DFT results

Task: estimate the DFT-r2SCAN result for Mn at the Σ5 symmetric tilt grain boundary on the (210) plane with [001] tilt axis in fcc Ir (Γ = 1/0.83 atoms/nm²) (remark: this method missed its lab check).
Answer: segregation energy at the most stable site, relative to a substitutional site in bulk Ir (negative = favorable segregation) -0.11 eV